First-principles data

Q: What does r²SCAN give for H_O (one H on an O site) in amorphous InGaZnO4 (q = +1, d(H–Ga) = 1.65 Å, d(H–Zn) = 1.75 Å, d_min(H···O) = 2.78 Å) (remark: a learned potential made the glass; this method's wavenumbers just missed their lab check)?
A: The highest harmonic wavenumber of H is 1622 cm-1 and the Bader charge of H is -0.43 e.

Q: What does r²SCAN + a Boltzmann size-effect model give for D022 Al3Ti (I4/mmm) ((100) top surface, current in that plane and perpendicular to [010], single crystal with fully diffuse surfaces, D022 structure) (remark: not checked against measurements; its bulk resistivity comes from a calculation that missed its lab check)?
A: The square-wire resistivity at 295 K (5 nm wide) is 35.1 μΩ cm, the square-wire resistivity at 295 K (10 nm wide) is 23.2 μΩ cm and the square-wire resistivity at 295 K (20 nm wide) is 16.7 μΩ cm.